DFT results

crystal	space group	method	remark	formation energy per atom [eV/atom]	experiment
Ge2 Ni3 Pt1	P4mm	vdW-DF-cx	-	-0.3	-
Ag5 Cu3 Pd1	Imm2	DFT (r2SCAN)	-	0.0	-
H5 La2	I4_1/amd	DFT (LDA)	doubtful: it includes the strain energy of another functional's geometry	-0.8	-
hafnium germanate (HfGeO4)	P4/nbm	LAK	doubtful: it includes the strain energy of another functional's geometry	-2.9	-
MgZnSiO4	P2/m	WC	doubtful: it includes the strain energy of another functional's geometry	-2.3	-
rock-salt GaTe	Fm-3m	DFT (r2SCAN)	-	-0.2	GaTe (C2/m): formation enthalpy = -78.8 kJ/mol (298 K, calorimetry)
Ni1 Rh4	I4/m	hybrid DFT (HSE06)	doubtful: it includes the strain energy of another functional's geometry	0.1	-
LaRhSn3	I4mm	r2SCAN+D3(BJ)-ATM+SOC	doubtful: it includes the strain energy of another functional's geometry	-0.7	-
Y3AlSe2	Immm	DFT (r2SCAN)	-	-1.5	-
InSn5	Cmmm	DFT (PBEsol)	doubtful: it relaxed to a cell whose proportions differ from the given one's by over 8%	0.0	-
Ge3 Sn2 Te5	Cm	DFT (PBEsol)	-	-0.2	-
Hf1 Mo1 Si4	P4/mmm	PET-MAD-S 1.6 (machine-learned potential)	-	-0.4	-